DFT results

At the HSE06 on r2SCAN geometries level, an H atom (of a hydroxyl; nearest O at 0.993 and 1.67 Å; its O has Ga at 1.88 Å (which has 4 O), Zn at 1.96 Å (4 O)) at interstitial H (charge +1; as a hydroxyl; nearest metals Zn at 2.4 Å, Ga at 2.4 Å, Zn at 2.5 Å, Zn at 2.7 Å and Ga at 2.9 Å) in amorphous Ga-Zn-O with Ga:Zn = 1:2 (remark: such values missed their lab check, which had only other elements; a learned potential made the glass) shows a C_Q(²H) of 0.207 MHz and an EFG asymmetry parameter η of 0.11.
At the LAK on r2SCAN geometries level, an H atom (of a hydroxyl; nearest O at 0.969 and 1.99 Å; its O has Ga at 1.96 Å (which has 5 O), Zn at 2.06 Å (3 O)) at interstitial H (charge -1; as a hydroxyl; nearest metals Zn at 2.5 Å, Ga at 2.5 Å, Ga at 2.6 Å, Zn at 2.9 Å and Ga at 3.1 Å) in amorphous In-Ga-Zn oxide (In:Ga:Zn = 1:2:1) (remark: such values missed their lab check, which had only other elements; a learned potential made the glass; it may ionize in a larger cell; metals trap two of the electrons, and in HSE06 such forms are almost never as stable as charge +1; includes a lasting rearrangement of the glass) shows a C_Q(²H) of 0.282 MHz and an EFG asymmetry parameter η of 0.02.